GGA-PBEsol run on tetragonal Ti2Mo2CN in I-4m2 finished: lattice constant a = 4.196 Å, lattice constant c = 8.420 Å, density = 7.027 g/cm³, mean distance to the nearest neighbour = 2.014 Å, shortest distance between two atoms = 1.992 Å
PW91 run on SrNi2As2, (101) thin film, approximately 8 Å thick, indexed in the ordered unit cell, with Ge on the outermost As sites finished: work function = 4.30 eV
r²SCAN run on RbAgIn2Br8 in P-1 finished: mean electron mass = 0.41 m_e
PBE+D3(BJ) run on 1T-titanium(IV) selenide, two-dimensional (2D) nanosheet, 1 ML finished: density of states within about 0.2 eV of the Fermi level = 0.304 states/eV per atom